First-principles data

| crystal | case | functional | remark | result |
|---|---|---|---|---|
| decomposition of adsorbed CH2OH to adsorbed CH2 and adsorbed OH on the Rh(211) surface | - | harmonic transition-state theory on rev-vdW-DF2 | this method missed its lab check on barriers | log10(kf/s⁻¹) at 200 °C 5.7; log10(kf/s⁻¹) at 300 °C 7.1; log10(kf/s⁻¹) at 400 °C 8.2; base-10 logarithm of the per-site reverse rate constant in s⁻¹ at 300 °C and unit coverages 0.6 |
| the gas-phase dissociation Te(NH2)(NEtMe) → Te(NEtMe) + NH2 | - | CCSD(T)//ωB97X-D3(BJ) | not checked against measurements | 0 K bond dissociation energy 2.23 eV |
| hexafluoroacetylacetone (enol) adsorbed on fluorinated wurtzite ZnO(10-10), with 11.9 F per nm² | associative (non-dissociative) adsorption at 0.75 nm⁻² | r2SCAN+rVV10 | not checked against measurements; the surface is metastable, as it has a lower form; at best metastable, as a reacted form is lower in r2SCAN+rVV10; a bond of the surface opens | E_ads (negative for stable adsorption) -1.01 eV |
| ferroelectric orthorhombic hafnium oxide | interstitial potassium atom | DD-RSH-CAM | the carriers may be the host's own; a lower state may be missing; this method missed its lab check on levels | zero-phonon line for hole capture in charge state 0 5.55 eV; relaxation energy E_rel (hole capture, initial charge 0) 1.36 eV; average phonon energy for hole capture in charge state 0 58 meV; Huang–Rhys factor S (lower bound, hole capture, q = 0) 23.3; classical energy barrier for hole capture by multiphonon emission at charge 0 3.22 eV; emission peak energy for radiative hole capture in charge state 0 4.19 eV |
| non-crystalline InGaZnO4 | O atom (bonded to 1 In, 1 Ga and 1 Zn; 2.62 Å from the defect) at an O vacancy holding one H (charge +1; as H on metal; the missing O was bonded to 1 Ga and 2 Zn; nearest metals Zn at 1.9 Å, Zn at 2.1 Å, Ga at 2.1 Å, Zn at 2.8 Å and In at 3.3 Å) | HSE06 on r2SCAN geometries | such values missed their lab check; a learned potential made the glass; includes a lasting rearrangement of the glass | ¹⁷O quadrupolar coupling constant C_Q 5.12 MHz |
| O⁺ fragment ion production via e⁻ + ReOF4 → ReF4 + O⁺ + 2e⁻ in the gas phase | - | r2SCAN-D4//ωB97X-D3(BJ) | not checked against measurements | minimum energy thermochemically required for the reaction at 0 K 20.30 eV |
| bare (100)-oriented silicon surface with asymmetric dimers in a primitive (2×2) pattern | Al atom (in CH3Al; bonded to C, and to 3 Si of the surface) of reacted AlHMe2 (split into CH4Al (on Si) and CH3 (on Si)), adsorbed at an areal density of 0.85/nm² | HSE06 ΔSCF on r2SCAN+rVV10 geometries | not checked against measurements; other products may be lower | core-level Al 2p3/2 binding-energy shift (relative to Al bonded to H and 2 C in gaseous AlHMe2) -1.21 eV |
| isolated Ti⁰–Se⁰ atom pair | lowest state found, head-on (180° c.m. scattering), c.m. energies | scalar-relativistic ωB97M-V | not checked against measurements | distance of closest approach at 1 eV 1.723 Å; distance of closest approach at 3 eV 1.657 Å; distance of closest approach at 10 eV 1.510 Å; distance of closest approach at 30 eV 1.304 Å; distance of closest approach at 100 eV 1.030 Å; distance of closest approach at 300 eV 0.782 Å |